DFT results

| Crystal | Symmetry | Case | Theory | Relative increase in electron-phonon resistivity with temperature at 300 K in r²SCAN (spin-orbit correction included, if any) [% per K] |
|---|---|---|---|---|
| Pd3Ag2Au3 | I-4m2 | spin-orbit: if heavy | Ziman's formula (on r²SCAN's electron-phonon coupling, with PBEsol's spin-orbit correction) | 0.350 |